{"compound": "tetragonal Ni8Zn", "space_group": "I4/mmm", "method": "DFT (r2SCAN)", "resistivity × MFP, worst axis [×10⁻¹⁶ Ω m²]": 7.85, "spin polarization of the current [%]": 65}
{"compound": "monoclinic La3Ir2Ge4", "space_group": "C2/m", "method": "DFT (r2SCAN)", "La-5d N(EF) per eV per La atom": 0.60, "La-4f N(EF) per eV per La atom": 0.083, "Ir-5d N(EF) per eV per Ir atom": 0.50, "Ge-4s N(EF) per eV per Ge atom": 0.029, "Ge-4p N(EF) per eV per Ge atom": 0.41}
{"compound": "monoclinic Sr2AuZn2", "space_group": "C2/m", "method": "DFT (r2SCAN)", "real permittivity ε′ at 633 nm": -10, "imaginary permittivity ε″ at 633 nm": 8.2}
{"compound": "triclinic MgTi2Si4O12", "space_group": "P1", "method": "r2SCAN+U", "net magnetic moment μ [Bohr magnetons per atom]": 0.00}